Crystal  Symmetry  Case  Functional  Calculated band gap [eV]
Al2Ga2PAs3  F-43m, no. 216  -  SCAN0  2.83
AlB5N6  P3m1, no. 156  ε_biax = -2.4% in the (10-10) plane  PBE0@PBE  5.46
C4H10F4GeS2  P2_1/c, no. 14  under 6 GPa pressure  rVV10  4.17
C6H6N4O2  P-1, no. 2  ε_biax = +1% in the (100) plane  LDA  2.21